DFT results

In the lab, As4S4 (P21/c) shows a formation enthalpy of -36 kJ/mol for AsS (α, realgar, 298.15 K). r²SCAN+rVV10 gives realgar (As4S4) [P21/c, no. 14] an E_form of -0.1 eV per atom.